Computed values

| crystal | symmetry | system | functional | result |
|---|---|---|---|---|
| W2PtCo2Si4 | P3m1 | - | PET-OMat-S (machine-learned potential) | single-crystal elastic constant C44 32.48 GPa; Hill-averaged Poisson ratio 0.410; longitudinal wave speed cL in a polycrystal 4.832 km s⁻¹; aggregate shear-wave velocity VS 1.891 km s⁻¹; Debye temperature from elastic wave velocities 259.4 K |
| CsIF2 | P6_3/mmc | - | SOGGA11-X | theoretical smallest direct gap 5.766 eV |
| CaAuAs | P6_3mc | - | DFT-PBEsol | unit-cell edge length a 4.385 Å; c 7.812 Å; ρ_calc 7.962 g/cc; average distance from each atom to its closest neighbor 2.735 Å |
| MgZn5S6 | C222 | on the lattice of MgCd5S6 | PBEsol+D3 | direction-averaged hole mass mh (harmonic mean) 0.352 m_0 |